1. bare Cu(111), ordered monolayer of the carboxylic acid C12H25NO2 (R-COOH → RCOO* + ½ H2, R = 11-aminoundecyl), 4.55 molecules per nm², 1 per cell: BEEF-vdW on rev-vdW-DF2 geometries (remark: not checked against measurements) energy change per molecule on reaction of the gas with the uncoated surface (negative if energy is released) -1.22 eV, bare-substrate work function 4.98 eV
2. hydroxylated α-Al2O3(0001), with 15.3 bridging OH per nm², ordered monolayer of the aminosilane C12H29NSi (O-H* + R-SiMe2(NMe2) → O-SiMe2R* + HNMe2, R = octyl), 2.04 molecules per nm², 2 per cell: rev-vdW-DF2 (remark: not checked against measurements) energy change per molecule on reaction of the gas with the uncoated surface (negative if energy is released) -0.76 eV, reaction energy per unit area relative to the uncoated surface and gas-phase molecules (negative = favorable) -1.6 eV/nm²
3. bare monoclinic HfO2(001), ordered monolayer of the sulfonic acid C12H26O3S (R-SO3H → RSO3* + H*, R = dodecyl, H* on a surface anion), 3.79 molecules per nm², 1 per cell: BEEF-vdW on rev-vdW-DF2 geometries (remark: not checked against measurements) energy change per molecule on reaction of the gas with the uncoated surface (negative if energy is released) -2.94 eV